Computed values

formula; case; theory; remark; result
AlN(0001), with NH2 on three in four of the top Al atoms and NH3 on the rest, carrying the product of Ru(dmbd)(CO)3 → Ru(dmbd)(CO)2* + CO; H2 adsorbed, cell footprint 1.00 nm²; r²SCAN+rVV10; "the polar slab has an unscreened field; the precursor's own reaction is doubtful"; "change in the cell's dipole moment on adsorption (positive if its positive end points outward) 0.01 e Å; zero-point correction to the adsorption energy 0.05 eV"
bare (0001) face of ruthenium; "H2 adsorbed on a full inhibitor layer of benzaldehyde (bound by benzaldehyde → C7H5O* + ½ H2; 2.5 per nm²), cell footprint 1.57 nm²"; r²SCAN+rVV10; includes a rearrangement of the surface; "change in the cell's dipole moment on adsorption (positive if its positive end points outward) 0.02 e Å; change in work function on adsorption -0.03 eV; zero-point correction to the adsorption energy 0.14 eV; harmonic entropy of adsorption (250 °C, 1 bar) -119 J/(mol K)"